Calculated properties

r²SCAN molecular dynamics predicts that one impact of a neutral 25 eV N atom on clean β-Si<sub>3</sub>N<sub>4</sub> (0001) surface after reconstruction (along the surface normal, targeted 0.1 Å off the highest Si atom, path 0.10 Å from Si (0.6 Å below the top) and 1.66 Å from N (at the top), 0 K slab) (remark: not checked against measurements; one trajectory, not a mean) has a kinetic energy of the reflected nitrogen atom of 3.29 eV, a percentage of initial kinetic energy retained by the reflected nitrogen of 13.2 %, a N reflection angle (from the surface normal) of 32 degrees and a change in flight direction of the N projectile on reflection of 148 degrees.